Simulation summary

Calculations on PdFeOTe in P4/nmm (uniaxial [110] strain of -1%) with DFT (PBEsol) yield a mean strain normal to the load axis of 0.296 %.
With HSE06 hybrid DFT, we obtain for ordered chalcopyrite ZnSnP2 (uniaxial [001] strain of -0.8%) a mean strain normal to the load axis of 0.262 %.
Calculations on Al3P2Sb in I-4m2 (+2% uniaxial strain along [001]) with r2SCAN meta-GGA yield a mean strain normal to the load axis of -0.625 %.
With r2SCAN meta-GGA, we obtain for Ca2Rh3Ni in R-3m (uniaxial [1-100] strain of +2%) a mean strain normal to the load axis of -0.622 %.
With r2SCAN meta-GGA, we obtain for RuRh2Pt in I-4m2 (+0.5% uniaxial strain along [001]) a mean strain normal to the load axis of -0.153 %.
Calculations on AlB2N2P in I-4m2 (+1.5% uniaxial strain along [001]) with r2SCAN meta-GGA yield a mean strain normal to the load axis of -0.372 %.
With DFT (PBEsol), we obtain for SrSb2SnO6 in R3 (+3% uniaxial strain along [0001]) a mean strain normal to the load axis of -0.099 %.
Calculations on Hg3SSe2 in P3m1 (uniaxial [11-20] strain of -2.4%) with r2SCAN meta-GGA yield a mean strain normal to the load axis of 0.883 %.
Calculations on Hf2WAl3 in R-3m (uniaxial [0001] strain of -1.5%) with r2SCAN meta-GGA yield a mean strain normal to the load axis of 0.401 %.
Calculations on HfZr2Ru3 in P4/mmm (-3% uniaxial strain along [001]) with r2SCAN meta-GGA yield a mean strain normal to the load axis of 0.651 %.
Calculations on Ga3AlP2Sb2 in P3m1 (uniaxial [11-20] strain of -2%) with r2SCAN meta-GGA yield a mean strain normal to the load axis of 0.424 %.
With HSE06 hybrid DFT, we obtain for WZ InP (uniaxial [11-20] strain of -2.4%) a mean strain normal to the load axis of 0.630 %.
Calculations on Ge2S3 in R-3 (-2% uniaxial strain along [0001]) with r²SCAN+rVV10 yield a mean strain normal to the load axis of 0.260 %.
Calculations on HgZn3Se2Te2 in P3m1 (uniaxial [11-20] strain of +3%) with r2SCAN meta-GGA yield a mean strain normal to the load axis of -0.898 %.
With r2SCAN meta-GGA, we obtain for WMoSi2C4 in P3m1 (uniaxial [0001] strain of +2%) a mean strain normal to the load axis of -0.521 %.
With r2SCAN meta-GGA, we obtain for CaMg2Sb2 in P-3m1 (uniaxial [11-20] strain of +1.5%) a mean strain normal to the load axis of -0.365 %.
Calculations on GaN (uniaxial [1-100] strain of +2.4%) with r2SCAN meta-GGA yield a mean strain normal to the load axis of -0.575 %.
With r2SCAN meta-GGA, we obtain for ordered Ga0.25Al0.75N in P3m1 (uniaxial [0001] strain of -0.75%) a mean strain normal to the load axis of 0.147 %.
Calculations on GeSi11C2 in R3m (-1.6% uniaxial strain along [0001]) with r2SCAN meta-GGA yield a mean strain normal to the load axis of 0.349 %.
With r2SCAN meta-GGA, we obtain for ordered BeS0.5Se0.5 in P-4m2 (uniaxial [110] strain of -0.8%) a mean strain normal to the load axis of 0.230 %.
With HSE06 hybrid DFT, we obtain for 2H-BaNiO3 in P63/mmc (-1% uniaxial strain along [0001]) a mean strain normal to the load axis of 0.146 %.
With r2SCAN meta-GGA, we obtain for β-cristobalite SiO2 in I-42d (uniaxial [110] strain of -1%) a mean strain normal to the load axis of 0.035 %.
Calculations on Cs2HgGeSe4 in I-42m (uniaxial [110] strain of -2.4%) with r2SCAN meta-GGA yield a mean strain normal to the load axis of 0.835 %.
With r2SCAN meta-GGA, we obtain for beta-TeO3 (uniaxial [0001] strain of +1%) a mean strain normal to the load axis of -0.432 %.